Simulation summary

HSE06 ΔSCF predicts that an O atom (bonded to 1 H at 1.02 Å and 2 Ga at 1.86 to 2.02 Å; bonded to the added H; 4.2 Å into the amorphous InGaZnO4 from the interface) at a Ga vacancy with added H (charge -2; 3.0 Å into the amorphous InGaZnO4 from the interface) in a stack of amorphous SiO₂ on an amorphous InGaZnO₄ substrate (remark: atoms' shifts narrowly missed their lab check; one small model of the interface; includes a wider rearrangement of the stack) has a core-level O 1s binding-energy shift (relative to the mean line inside the amorphous InGaZnO4 without the defect) of 0.76 eV. r2SCAN+rVV10 gives a loss peak (mostly the antisymmetric N-H stretch of weakly hydrogen-bonded NH2 bonded to Hf and Si) in the infrared difference spectrum (after less before, reacting groups only, field normal to the surface, 20 cm-1 line width) of the step N-H* + N-HfCl3* → (N)2HfCl2* + HCl (earlier: HfCl4 binds at N-H and loses Cl as HCl) on β-Si₃N₄(0001) with surface densities of 6.0 nm⁻² for NH₂ and 6.0 nm⁻² for NH (1.5 nm² cell) (remark: such values missed their lab check in r2SCAN+rVV10; the product may have lower forms) a harmonic wavenumber of 3560 cm-1. r²SCAN predicts that the (Ca_Ga + v_O) complex in monoclinic Ga₂O₃ (on the Ga site with 4 O neighbours at a mean 1.84 Å and the O site with 3 Ga neighbours at a mean 1.91 Å, net spin 1 μB at charge +2 and 0 μB at charge +1, in a metastable form at charge +1) (remark: one charge would lose its carrier to a band; such energies were too low in their lab check) has a vertical emission energy if radiative (electron capture at charge +2) of 2.10 eV. transition-state theory on rev-vdW-DF2 predicts that single Pd adatom, θ-TaN(0001) with full NH coverage in place of the next N (remark: the same calculation in r2SCAN+rVV10 missed its lab check on barriers; an idealized termination) has a rate per path of hopping in the easiest direction (25 °C) of 3.4e+10 s⁻¹. r2SCAN with HSE06 band edges predicts that Re_Al in zinc-blende AlP (space group F-43m, cubic) (remark: such peaks were too low in GaN) has an emission peak if radiative (electron capture at charge +1) of 1.09 eV. r²SCAN gives a Ge dangling bond (backed by two Si and one Ge) near the interface of SiO2 on relaxed Si0.5Ge0.5(001) (0.5 Å into the Si0.5Ge0.5 from interface 2, total charge 0, reaction: Ge-H + NH3 → Ge-NH2 + H2) (remark: one path at one site in one model; an end point may not be fully relaxed; the path dips below its start; only H's modes are counted; not checked against measurements) a zero-point correction to the forward barrier (with hydrogen) of -0.141 eV, a zero-point correction to the forward barrier (with deuterium) of -0.099 eV, a zero-point correction to the reverse barrier (with hydrogen) of -0.040 eV, a zero-point correction to the reverse barrier (with deuterium) of -0.029 eV, a zero-point correction to the reaction energy (with hydrogen) of -0.100 eV and a zero-point correction to the reaction energy (with deuterium) of -0.071 eV. LAK on r2SCAN geometries predicts that an O atom (bonded to 4 In; 3.77 Å from the defect) at two interstitial H from a split H2 (charge 0; as one H on metal and a hydroxyl; the metals nearest to either H are In at 1.7 Å, In at 2.7 Å, In at 2.8 Å, In at 2.9 Å and In at 3.2 Å) in amorphous form of In₂O₃ (remark: such values missed their lab check; a learned potential made the glass; includes a lasting rearrangement of the glass) has a quadrupole coupling C_Q of ¹⁷O of -1.58 MHz. PW6B95-D3(BJ)//ωB97X-D3(BJ) predicts that the homogeneous gas reaction WOF₄ + Si₂H₆ → W(SiH₃O)(SiH₃)F₄ (addition route) (remark: not checked against measurements) has a reaction enthalpy at 298 K of 2.4 kJ/mol. r2SCAN with semicore states predicts that an In atom (bonded to 5 O at 2.11 to 2.28 Å) in amorphous oxide of In and Ga in the atomic ratio 2:1 (defect-free, quenched sample 4) (remark: such values missed their lab check, which had only other elements; a learned potential made the glass) has a quadrupole coupling C_Q of ¹¹⁵In of 230 MHz. r2SCAN+rVV10 gives a free-standing (-111) film of 6 cation layers cut from monoclinic (P21/c) HfO2 (with 2 H2O taken up on each face, doped with 2 Al for Hf and 1 O vacancy per 44 Å² cell, dopants in the second cation layer) (remark: not checked against measurements) a solution energy (taking up corundum and giving off monoclinic HfO2) of 1.186 eV per Al. DD-r2SCAN predicts that the (Se_Si + Se_Si) complex in diamond cubic Si (space group Fd-3m, cubic) (in its lowest form at each charge) has a lowest principal value of the elastic dipole (positive if it expands the crystal) (charge 0) of 4.1 eV, a middle principal value of the elastic dipole (positive if it expands the crystal) (charge 0) of 4.1 eV and a highest principal value of the elastic dipole (positive if it expands the crystal) (charge 0) of 8.3 eV. optB88-vdW//rev-vdW-DF2 gives the reaction CH3OH* → CH3* + OH* on Ru(10-15) precovered with 1.8 acac per nm² (1.69 nm² cell, acac: acetylacetonate) (remark: the same calculation in rev-vdW-DF2 missed its lab check on clean surfaces' barriers; the barrier may be too high, as the path starts above the reactants' lowest state; the clean surface was searched harder than the layer; the clean surface's cell may differ in width) an energy of the transition state less that on the clean surface, both relative to the gas of 0.26 eV.